Simulation summary

* PbSiC₂ (Pmm2, No. 25), cell parameters taken from GeSiC₂: PBEsol average nearest-neighbor distance ⟨dNN⟩ 1.773 angstrom, ⟨d⟩ from the Pb site to its 2 NNs 2.237 angstrom
* BaSrZn₂O₂S₂ (Amm2, No. 38), (001) plane strained biaxially by -2.25%, remaining dimensions unchanged: PBEsol average nearest-neighbor distance ⟨dNN⟩ 2.221 angstrom, shortest bond length from O to its first coordination sphere 1.957 angstrom, longest O–neighbour distance in the first coordination sphere 1.962 angstrom
* bismuth antimonide (BiSb) (P2/c, No. 13), (001) plane strained biaxially by +1%, remaining dimensions unchanged: PBEsol average nearest-neighbor distance ⟨dNN⟩ 2.972 angstrom, shortest bond length from Sb to its first coordination sphere 2.934 angstrom, longest Sb–neighbour distance in the first coordination sphere 3.501 angstrom
* Li₂NbBiO₆ (R-3, No. 148), (0001) plane strained biaxially by +2.25%, remaining dimensions unchanged: PBE average nearest-neighbor distance ⟨dNN⟩ 2.028 angstrom, shortest bond length from O to its first coordination sphere 2.008 angstrom, longest O–neighbour distance in the first coordination sphere 2.162 angstrom
* 4H-SiC (P63mc), +2.4% uniaxial strain along [1-100], other dimensions held: PBEsol average nearest-neighbor distance ⟨dNN⟩ 1.896 angstrom, shortest bond length from Si to its first coordination sphere 1.895 angstrom, longest Si–neighbour distance in the first coordination sphere 1.914 angstrom
* MnFePt2 (P2/m), on the lattice of MnFeCo2: PBE average nearest-neighbor distance ⟨dNN⟩ 2.456 angstrom, ⟨d⟩ from the Pt site to its 14 NNs 2.632 angstrom
* Al₂Ru (Fm-3m, No. 225), cell parameters taken from Al₂Cu: LDA average nearest-neighbor distance ⟨dNN⟩ 2.453 angstrom, ⟨d⟩ from the Ru site to its 8 NNs 2.453 angstrom
* CdCl2-type anhydrous magnesium chloride, (0001) plane strained biaxially by +3%, remaining dimensions unchanged: PBE+D3(BJ) average nearest-neighbor distance ⟨dNN⟩ 2.534 angstrom, shortest bond length from Cl to its first coordination sphere 2.534 angstrom, longest Cl–neighbour distance in the first coordination sphere 2.534 angstrom
* Mo₂F₅ (C2/c, No. 15), cell parameters taken from Cr₂F₅: PBEsol average nearest-neighbor distance ⟨dNN⟩ 2.016 angstrom, average first-shell bond length around the Mo site 2.028 angstrom
* ScB₅P₆ (P-62m, No. 189), cell parameters taken from AlB₅P₆: PBE+D3(BJ) average nearest-neighbor distance ⟨dNN⟩ 1.884 angstrom, ⟨d⟩ from the Sc site to its 3 NNs 2.303 angstrom
* FeNiB (Amm2, No. 38), [001] axis strained by +1.5%, remaining dimensions unchanged: PBE average nearest-neighbor distance ⟨dNN⟩ 2.140 angstrom, shortest bond length from Fe to its first coordination sphere 2.157 angstrom, longest Fe–neighbour distance in the first coordination sphere 2.716 angstrom
* MgZn2O3 (Cm), +1.5% biaxial strain in the (001) plane, other dimensions held: LDA average nearest-neighbor distance ⟨dNN⟩ 1.964 angstrom, shortest bond length from Mg to its first coordination sphere 1.962 angstrom, longest Mg–neighbour distance in the first coordination sphere 1.976 angstrom
* PbCdS₂O₆ (Pm, No. 6), [001] axis strained by +3%, remaining dimensions unchanged: PBEsol average nearest-neighbor distance ⟨dNN⟩ 1.735 angstrom, shortest bond length from Cd to its first coordination sphere 2.365 angstrom, longest Cd–neighbour distance in the first coordination sphere 2.497 angstrom
* Ti₃VO₈ (C2/m, No. 12), shear strain of +5.4% between the [010] and [100] directions: PBE average nearest-neighbor distance ⟨dNN⟩ 1.930 angstrom, shortest bond length from V to its first coordination sphere 1.896 angstrom, longest V–neighbour distance in the first coordination sphere 1.965 angstrom
* WSeTe, 2D sheet, biaxially strained in plane by +0.5%: PBEsol average nearest-neighbor distance ⟨dNN⟩ 2.594 angstrom, thickness t measured between outermost atomic centres 3.475 angstrom, shortest bond length from Te to its first coordination sphere 2.702 angstrom, longest Te–neighbour distance in the first coordination sphere 2.702 angstrom
* ordered SiS₀.₅Se₁.₅ (C2, No. 5), cell parameters taken from Ge₂SSe₃: PBEsol average nearest-neighbor distance ⟨dNN⟩ 2.244 angstrom, ⟨d⟩ from the Si site to its 4 NNs 2.268 angstrom
* ordered Hf₀.₅Ti₀.₅Si₂ (Amm2, No. 38), (010) plane strained biaxially by -3.6%, remaining dimensions unchanged: PBE average nearest-neighbor distance ⟨dNN⟩ 2.488 angstrom, shortest bond length from Hf to its first coordination sphere 2.614 angstrom, longest Hf–neighbour distance in the first coordination sphere 2.951 angstrom
* Pt₂Ni₂SiGe₃ (Pm, No. 6), shear strain of +3.38% between the [001] and [010] directions: PBEsol average nearest-neighbor distance ⟨dNN⟩ 2.375 angstrom, shortest bond length from Ni to its first coordination sphere 2.337 angstrom, longest Ni–neighbour distance in the first coordination sphere 3.078 angstrom
* ordered Ta₀.₂₅Nb₀.₇₅P (Pmm2, No. 25), (010) plane strained biaxially by +2.4%, remaining dimensions unchanged: r2SCAN average nearest-neighbor distance ⟨dNN⟩ 2.573 angstrom, shortest bond length from Ta to its first coordination sphere 2.562 angstrom, longest Ta–neighbour distance in the first coordination sphere 2.576 angstrom
* ordered Zr₀.₂₅Hf₀.₇₅O₂ (Cmmm, No. 65), shear strain of +3.6% between the [001] and [100] directions: PBE average nearest-neighbor distance ⟨dNN⟩ 2.095 angstrom, shortest bond length from O to its first coordination sphere 2.080 angstrom, longest O–neighbour distance in the first coordination sphere 2.133 angstrom
* VWN₂ (P-3m1, No. 164), cell parameters taken from CrWN₂: PBEsol average nearest-neighbor distance ⟨dNN⟩ 2.068 angstrom, ⟨d⟩ from the V site to its 6 NNs 2.044 angstrom
* Ru3Sb (Pm-3m), on the lattice of Ni3Sb: PBEsol average nearest-neighbor distance ⟨dNN⟩ 2.603 angstrom, ⟨d⟩ from the Ru site to its 12 NNs 2.603 angstrom
* Sc₃InAlN₅ (Imm2, No. 44), (001) plane strained biaxially by +1.5%, remaining dimensions unchanged: PBE average nearest-neighbor distance ⟨dNN⟩ 2.199 angstrom, shortest bond length from In to its first coordination sphere 2.284 angstrom, longest In–neighbour distance in the first coordination sphere 2.333 angstrom
* GaAlAsSb (R3m, No. 160), shear strain of +4.5% between the [0001] and [1-100] directions: PBEsol average nearest-neighbor distance ⟨dNN⟩ 2.513 angstrom, shortest bond length from Sb to its first coordination sphere 2.604 angstrom, longest Sb–neighbour distance in the first coordination sphere 2.645 angstrom
* Cd2TeSe (P-4m2), -3.6% biaxial strain in the (110) plane, other dimensions held: r2SCAN average nearest-neighbor distance ⟨dNN⟩ 2.651 angstrom, shortest bond length from Se to its first coordination sphere 2.619 angstrom, longest Se–neighbour distance in the first coordination sphere 2.619 angstrom
* GaAlPSb (P3m1, No. 156), (0001) plane strained biaxially by +3%, remaining dimensions unchanged: PBEsol average nearest-neighbor distance ⟨dNN⟩ 2.485 angstrom, shortest bond length from P to its first coordination sphere 2.393 angstrom, longest P–neighbour distance in the first coordination sphere 2.525 angstrom
* Ti₃Ta₃Al₂C₄ (P3m1, No. 156), (10-10) plane strained biaxially by +1%, remaining dimensions unchanged: PBE average nearest-neighbor distance ⟨dNN⟩ 2.276 angstrom, shortest bond length from C to its first coordination sphere 2.089 angstrom, longest C–neighbour distance in the first coordination sphere 2.234 angstrom
* ScTi₃C₄ (Cmmm, No. 65), cell parameters taken from ScTi₃N₄: PBEsol average nearest-neighbor distance ⟨dNN⟩ 2.108 angstrom, ⟨d⟩ from the C site to its 6 NNs 2.131 angstrom
* TiSeTe, 2D sheet: PBE average nearest-neighbor distance ⟨dNN⟩ 2.629 angstrom, thickness t measured between outermost atomic centres 3.279 angstrom, lattice parameter along the a axis 3.647 angstrom, ⟨d⟩ from the Ti site to its 6 NNs 2.674 angstrom
* Ti₂NbN₃ (C2/m, No. 12), (001) plane strained biaxially by -3%, remaining dimensions unchanged: PBEsol average nearest-neighbor distance ⟨dNN⟩ 2.067 angstrom, shortest bond length from Ti to its first coordination sphere 2.044 angstrom, longest Ti–neighbour distance in the first coordination sphere 2.095 angstrom
* Mg₂PCl (R3m, No. 160), (0001) plane strained biaxially by +2.4%, remaining dimensions unchanged: PBE average nearest-neighbor distance ⟨dNN⟩ 2.506 angstrom, shortest bond length from P to its first coordination sphere 2.397 angstrom, longest P–neighbour distance in the first coordination sphere 2.526 angstrom
* Ga₄B₂N₃P₃ (P3m1, No. 156), cell parameters taken from Al₄B₂N₃P₃: rev-vdW-DF2 average nearest-neighbor distance ⟨dNN⟩ 1.946 angstrom, average first-shell bond length around the Ga site 2.472 angstrom